Task: estimate the r²SCAN+rVV10 result for orthorhombic AsIn2N [Pna2_1].
Answer: magnetic moment 0.00 Bohr magnetons per atom

Task: estimate the DFT (r2SCAN) result for orthorhombic CoFe5GaGe [Pmm2].
Answer: magnetic moment 1.75 Bohr magnetons per atom

Q: What does r²SCAN+rVV10 give for monoclinic Sc2Te3 [C2/m]?
A: The magnetic moment is 0.00 Bohr magnetons per atom.

Task: estimate the DFT (r2SCAN) result for tetragonal Mg5Si [P4/nmm].
Answer: magnetic moment 0.00 Bohr magnetons per atom

Q: What does DFT (r2SCAN) give for hexagonal C2MoTa2 [P6_3/mmc]?
A: The magnetic moment is 0.00 Bohr magnetons per atom.

Q: What does DFT (r2SCAN) give for In3Ge2 [P21/m]?
A: The magnetic moment is 0.00 Bohr magnetons per atom.

Task: estimate the DFT (r2SCAN) result for monoclinic O4SiTa [C2/m].
Answer: magnetic moment 0.00 Bohr magnetons per atom

Task: estimate the DFT (r2SCAN) result for monoclinic FeMnSi5 [P2/m].
Answer: magnetic moment 0.00 Bohr magnetons per atom

Task: estimate the r²SCAN+rVV10 result for monoclinic CdCo2NbP3 [Pm] (remark: the magnetic order is undecided).
Answer: magnetic moment 0.05 Bohr magnetons per atom

Task: estimate the DFT (r2SCAN) result for monoclinic Ag2O5RuSc [P2/c].
Answer: magnetic moment 0.00 Bohr magnetons per atom

Q: What does DFT (r2SCAN) give for Sr2Y2CP2 [P4mm] (remark: the magnetic order is undecided)?
A: The magnetic moment is 0.02 Bohr magnetons per atom.

Q: What does DFT (r2SCAN) give for orthorhombic BaSi2?
A: The magnetic moment is 0.00 Bohr magnetons per atom.

Task: estimate the r²SCAN+rVV10 result for triclinic Ni2S2Te [P-1] (remark: the magnetic order is undecided).
Answer: magnetic moment 0.06 Bohr magnetons per atom

Task: estimate the DFT (r2SCAN) result for rhombohedral BaO2Pd [R-3].
Answer: magnetic moment 0.00 Bohr magnetons per atom

Task: estimate the r²SCAN+rVV10 result for orthorhombic CoGeNS2 [Pmm2].
Answer: magnetic moment 0.01 Bohr magnetons per atom

Task: estimate the DFT (r2SCAN) result for monoclinic IrLaO5Y [P2/m].
Answer: magnetic moment 0.00 Bohr magnetons per atom

Q: What does hybrid DFT (HSE06) give for monoclinic AlNiO2 [C2/m]?
A: The magnetic moment is 0.00 Bohr magnetons per atom.

Q: What does DFT (r2SCAN) give for trigonal CMgPd [P3]?
A: The magnetic moment is 0.00 Bohr magnetons per atom.

Task: estimate the LAK result for Zn3Si7P6 [I-43m].
Answer: magnetic moment 0.00 Bohr magnetons per atom

Q: What does DFT (r2SCAN) give for triclinic Au7Pd4Y [P-1]?
A: The magnetic moment is 0.00 Bohr magnetons per atom.

Q: What does DFT (r2SCAN) give for monoclinic Rh2Se4Sr [P2_1/m]?
A: The magnetic moment is 0.00 Bohr magnetons per atom.

Q: What does DFT (r2SCAN) give for cubic C8CrTi7 [Fm-3m]?
A: The magnetic moment is 0.00 Bohr magnetons per atom.

Q: What does DFT (r2SCAN) give for trigonal Ca2O5Y2 [P-3]?
A: The magnetic moment is 0.00 Bohr magnetons per atom.

Task: estimate the r²SCAN+U result for triclinic BaHfNi2O6 [P1].
Answer: magnetic moment 0.00 Bohr magnetons per atom